Compound  Symmetry  Functional  Remark  Result
Pb4CGe3  P3m1  DFT-HSE06  -  formation energy 0.63 eV/atom
CsRb3AuI2Cl  Pm  DFT-PBEsol  doubtful  mean electron effective mass 0.75 m_e